Calculated properties

| Formula | Symmetry | System | Theory | Remark | Result |
|---|---|---|---|---|---|
| Si3CGe2 | I-4m2 | - | vdW-DF-cx | - | electronic DOS in a window of about ±0.2 eV centered on the Fermi energy 0.069 states/eV per atom |
| HfMoSe2Te2 | - | sheet | DFT-PBE | - | electronic DOS in a window of about ±0.2 eV centered on the Fermi energy 0.580 states/eV per atom; spin polarisation of the electronic states near the Fermi level -15.21 %; maximum atom-resolved spin moment 0.267 μ_B |
| Ga2SeTe2 | - | sheet | DFT-PBEsol | - | electronic DOS in a window of about ±0.2 eV centered on the Fermi energy 0.374 states/eV per atom |
| Ni6GeSi | P4/mmm | -2% biaxial strain in the (001) plane | DFT-PBE | doubtful: the average over energy may be far from the value at the Fermi level itself, and can even change the other way | electronic DOS in a window of about ±0.2 eV centered on the Fermi energy 0.448 states/eV per atom |
| PtPdGeSi | P2_1/m | (100) biaxial strain, ε = -0.5% | optB88-vdW | - | electronic DOS in a window of about ±0.2 eV centered on the Fermi energy 0.281 states/eV per atom; energy difference ΔE with respect to the unstrained lattice 0.346 meV/atom; average in-plane stress (tensile positive) -0.863 GPa |
| BiNb2SbS4 | P-3m1 | on the lattice of BiNb2AsS4 | DFT-PBE | doubtful | electronic DOS in a window of about ±0.2 eV centered on the Fermi energy 0.211 states/eV per atom |
| Mn2FePtZn4 | Pmmm | uniaxial strain ε = +2% along [100] | DFT-PBEsol | - | electronic DOS in a window of about ±0.2 eV centered on the Fermi energy 0.616 states/eV per atom; spin polarisation of the electronic states near the Fermi level -53.46 %; maximum atom-resolved spin moment 3.224 μ_B; energy difference ΔE with respect to the unstrained lattice 1.598 meV/atom; uniaxial stress (tension positive) 1.935 GPa |
| hexagonal tungsten carbide | - | (0001) biaxial strain, ε = +0.5% | DFT-PBE | - | electronic DOS in a window of about ±0.2 eV centered on the Fermi energy 0.149 states/eV per atom; energy difference ΔE with respect to the unstrained lattice 1.390 meV/atom; average in-plane stress (tensile positive) 4.248 GPa; Fermi-surface average of vF 4.991 10⁵ m/s |
| Fe2P-type Pt2Ge | - | uniaxial strain ε = +1.5% along [1-100] | DFT-PBEsol | - | electronic DOS in a window of about ±0.2 eV centered on the Fermi energy 0.219 states/eV per atom |
| Au2PdIn | P4/mmm | -3% biaxial strain in the (001) plane, other dimensions held | DFT-PBEsol | - | electronic DOS in a window of about ±0.2 eV centered on the Fermi energy 0.409 states/eV per atom; Fermi-surface average of vF 7.228 10⁵ m/s; energy difference ΔE with respect to the unstrained lattice 34.17 meV/atom; average in-plane stress (tensile positive) -11.47 GPa |
| MgAuF3 | Pm-3m | - | DFT (LDA) | - | electronic DOS in a window of about ±0.2 eV centered on the Fermi energy 0.729 states/eV per atom |
| RuNiAl2 | Fm-3m | - | DFT-PBEsol | - | electronic DOS in a window of about ±0.2 eV centered on the Fermi energy 0.395 states/eV per atom; Fermi-surface average of vF 4.547 10⁵ m/s |
| WPBr | P-6m2 | at 1 GPa | DFT (LDA) | - | electronic DOS in a window of about ±0.2 eV centered on the Fermi energy 0.771 states/eV per atom |
| MnZnO2 | Pmc2_1 | (001) biaxial strain, ε = -3% | WC | doubtful | electronic DOS in a window of about ±0.2 eV centered on the Fermi energy 0.075 states/eV per atom; spin polarisation of the electronic states near the Fermi level 74.61 % |
| SbBN2 | Cmm2 | on the lattice of AlBN2 | rev-vdW-DF2 | - | electronic DOS in a window of about ±0.2 eV centered on the Fermi energy 0.267 states/eV per atom; Fermi-surface average of vF 3.959 10⁵ m/s |
| HfNb2TiC4 | R3m | - | DFT (LDA) | - | electronic DOS in a window of about ±0.2 eV centered on the Fermi energy 0.313 states/eV per atom |
| TaWC2 | R-3m | strained +3.38% in shear between [11-20] and [0001] | DFT (LDA) | - | electronic DOS in a window of about ±0.2 eV centered on the Fermi energy 0.376 states/eV per atom; Fermi-surface average of vF 7.437 10⁵ m/s; energy difference ΔE with respect to the unstrained lattice 10.51 meV/atom; shear stress component 9.538 GPa |
| Pd4Se | P-42_1c | (001) biaxial strain, ε = -1% | DFT (r2SCAN) | - | electronic DOS in a window of about ±0.2 eV centered on the Fermi energy 0.457 states/eV per atom; energy difference ΔE with respect to the unstrained lattice 1.394 meV/atom; average in-plane stress (tensile positive) -1.324 GPa |
| CrTaS4 | - | sheet | DFT-PBE | not the ground state | electronic DOS in a window of about ±0.2 eV centered on the Fermi energy 0.464 states/eV per atom; spin polarisation of the electronic states near the Fermi level 40.22 %; maximum atom-resolved spin moment 2.312 μ_B |
| TaSi2 (tantalum disilicide) | I4/mmm | - | DFT (r2SCAN) | - | electronic DOS in a window of about ±0.2 eV centered on the Fermi energy 0.262 states/eV per atom; Fermi-surface average of vF 8.145 10⁵ m/s |
| NbSSe | R3m | - | DFT (LDA) | - | electronic DOS in a window of about ±0.2 eV centered on the Fermi energy 0.891 states/eV per atom; Fermi-surface average of vF 2.319 10⁵ m/s |
| LaSe (lanthanum monoselenide) | Fm-3m | lattice fixed to that of LaS | DFT (r2SCAN) | - | electronic DOS in a window of about ±0.2 eV centered on the Fermi energy 0.513 states/eV per atom; Fermi-surface average of vF 7.858 10⁵ m/s |
| MgRuAs2 | R3m | lattice fixed to that of MgRuP2 | r2SCAN+rVV10 | - | electronic DOS in a window of about ±0.2 eV centered on the Fermi energy 0.726 states/eV per atom; Fermi-surface average of vF 3.987 10⁵ m/s |
| TiMoCo2 | Cmmm | - | AM05 | - | electronic DOS in a window of about ±0.2 eV centered on the Fermi energy 1.053 states/eV per atom; Fermi-surface average of vF 3.363 10⁵ m/s |
| VMoN2 | R-3m | - | DFT (LDA) | - | electronic DOS in a window of about ±0.2 eV centered on the Fermi energy 0.798 states/eV per atom; Fermi-surface average of vF 4.163 10⁵ m/s |
| WSnSe4 | P-6m2 | lattice fixed to that of WSnS4 | DFT (LDA) | - | electronic DOS in a window of about ±0.2 eV centered on the Fermi energy 0.397 states/eV per atom |
| BiSbTe4 | P-6m2 | - | SCAN | - | electronic DOS in a window of about ±0.2 eV centered on the Fermi energy 0.676 states/eV per atom |
| NbZrO4 | P-4m2 | (001) biaxial strain, ε = -2.4% | DFT-PBE | - | electronic DOS in a window of about ±0.2 eV centered on the Fermi energy 0.664 states/eV per atom; energy difference ΔE with respect to the unstrained lattice 22.43 meV/atom; average in-plane stress (tensile positive) -13.71 GPa |
| ordered W0.5Mo0.5O2 | Cmmm | - | RPBE | - | electronic DOS in a window of about ±0.2 eV centered on the Fermi energy 0.320 states/eV per atom |
| ordered GeS0.5Se1.5 | - | sheet | DFT-PBEsol | - | electronic DOS in a window of about ±0.2 eV centered on the Fermi energy 0.255 states/eV per atom |
| La2Ni2I | P-6m2 | under biaxial strain of -2.25% in the (11-20) plane, other dimensions fixed | DFT-PBEsol | - | electronic DOS in a window of about ±0.2 eV centered on the Fermi energy 0.914 states/eV per atom; energy difference ΔE with respect to the unstrained lattice 11.11 meV/atom |
| TaMoCo6 | P-6m2 | - | DFT-PBE | - | electronic DOS in a window of about ±0.2 eV centered on the Fermi energy 1.030 states/eV per atom |